Calculated properties

With r2SCAN+SOC, we obtain for TiTaNb3 (P-1) a density of states within about 0.4 eV of the Fermi level of 1.352 states/eV per atom.
With r2SCAN, we obtain for hafnium on the titanium site in TiWRu3Co3 (P-4m2, no. 115) (1 out of 4) a density of states within about 0.4 eV of the Fermi level of 1.036 states/eV per atom.
Calculations on indium on the palladium site (site 3 of 3) in Pd5Sn (C2/m, no. 12) (1 out of 30) with PBEsol yield a density of states within about 0.4 eV of the Fermi level of 0.659 states/eV per atom.
With PBEsol, we obtain for tantalum on the zirconium site in Zr4NbGa3 (I4/mcm, no. 140) (6.25% Ta-doped) a density of states within about 0.4 eV of the Fermi level of 0.924 states/eV per atom.